formula & space group & system & functional & a [angstrom] & lattice parameter c [angstrom] & density [g/cm³] & average nearest-neighbor distance [angstrom] & minimum distance from S to its nearest neighbors [angstrom] & longest S–neighbour distance in the first coordination sphere [angstrom] \\
\hline
Ge2S3 & R-3 & -2% uniaxial strain along [0001] & r²SCAN+rVV10 & 6.105 & 19.45 & 3.831 & 2.404 & 2.393 & 2.446 \\